DFT results

compound; space group; case; lab value; method; result
PdGaAl; I4mm; Sn substituting for Ga, 1 in 9; -; r²SCAN; "cell length a 3.386 Å; c lattice constant 8.035 Å; doped-site bond distance d_avg, averaged over the 10 nearest neighbours 2.806 Å; change in average atomic volume 2.490 %"
Cu₃AgCo₂; #156; -; -; r²SCAN; "cell length a 2.592 Å; c lattice constant 12.69 Å"
Ge₂Si; #25; -; -; r²SCAN; "cell length a 3.951 Å; lattice constant b 3.956 Å; c lattice constant 16.75 Å"
Pb₃Zr₅; #193; Ti incorporated on the Zr sublattice (8-fold site), 1 in every 20 substituted; -; r²SCAN; "cell length a 8.601 Å; c lattice constant 5.846 Å; doped-site bond distance d_avg, averaged over the 8 nearest neighbours 2.957 Å; change in average atomic volume -0.916 %"
Mg15Co; P-6m2; Li substituting for Mg (site 5 of 5), 1 in 45; -; r²SCAN; "cell length a 6.274 Å; c lattice constant 10.09 Å; doped-site bond distance d_avg, averaged over the 12 nearest neighbours 3.096 Å"
Al₈HgAg₁₅; #12; -; -; r²SCAN; "cell length a 10.02 Å; c lattice constant 7.717 Å"
In3GaP2Sb2; P1; -; -; r²SCAN; "cell length a 4.304 Å; lattice constant b 7.510 Å; c lattice constant 7.519 Å"
pyrite-type SiN₂; -; Ni incorporated on the Si sublattice, 1 in every 16 substituted; -; HSE06; "cell length a 4.425 Å; doped-site bond distance d_avg, averaged over the 6 nearest neighbours 1.912 Å; change in average atomic volume 0.249 %"
β-BeO; -; Ru incorporated on the Be sublattice, 1 in every 16 substituted; -; HSE06; "cell length a 4.685 Å; c lattice constant 2.744 Å; doped-site bond distance d_avg, averaged over the 4 nearest neighbours 2.019 Å; change in average atomic volume 6.146 %"
PdFeNb₆; #200; -; -; r²SCAN; "cell length a 5.114 Å; ρ 8.935 g/cm^3; mean distance to the closest neighbouring atom 2.599 Å; Pd–neighbour distance averaged over the 12 closest atoms 2.869 Å"
hexagonal GaTe; P63/mmc; -; a = 4.06, c = 16.96 Å (GaS type); r2SCAN+rVV10; "cell length a 4.068 Å; c lattice constant 16.99 Å"
auricupride (Cu₃Au); -; -; a = 3.745 Å; r²SCAN; cell length a 3.737 Å
SnHgTl₂Se₄; #121; -; a = 8.041, c = 6.885 Å (tetragonal); HSE06; "cell length a 8.197 Å; c lattice constant 6.990 Å"
LiInSe2; I41/amd; Sb substituting for Se, 1 in 16; -; r²SCAN; "cell length a 5.645 Å; c lattice constant 11.24 Å; doped-site bond distance d_avg, averaged over the 6 nearest neighbours 2.976 Å; change in average atomic volume 1.627 %"
SiS; #36; -; SiS (phase not stated): density = 1.853 g/cm³ (288 K); r2SCAN+D3(BJ); "cell length a 3.311 Å; lattice constant b 13.58 Å; c lattice constant 3.929 Å; ρ 2.262 g/cm^3; mean distance to the closest neighbouring atom 2.151 Å; Si–neighbour distance averaged over the 4 closest atoms 2.257 Å"
In7N2P3As2; P1; S substituting for P (site 1 of 3), 1 in 6; -; r²SCAN; "cell length a 4.050 Å; lattice constant b 6.949 Å; c lattice constant 12.12 Å; doped-site bond distance d_avg, averaged over the 4 nearest neighbours 2.605 Å; change in average atomic volume 0.919 %"